Simulation summary

Within LDA+U, a (100) film of CeCu2Si2 (about 8 Å thick, with La for the outermost Ce) is found to have a density of states within about 0.2 eV of the Fermi energy of 1.089 states/eV per atom.